Computed values

| Crystal | Case | Method | Remark | Ga 2p core-level binding energy shift relative to the Ga average in the defect-free film [eV] |
|---|---|---|---|---|
| low-density a-InGaZnO4 model with ρ = 5.24 g·cm⁻³ | Ga atom (neighbours O at 1.80, 1.82 and 1.84 Å; H at 1.70 Å; nearest metal Ga at 3.11 Å; 1.7 Å from the defect) at an O vacancy holding one H (charge +1; as H on metal; the missing O was bonded to 2 Ga and 2 Zn; nearest metals Ga at 1.8 Å, Ga at 1.9 Å, Zn at 2.6 Å, Zn at 3.3 Å and Zn at 3.6 Å) | r²SCAN ΔSCF | not checked against measurements; a learned potential made the glass; without the cell's charged background, about 0.2 eV higher per unit of positive charge | 0.33 |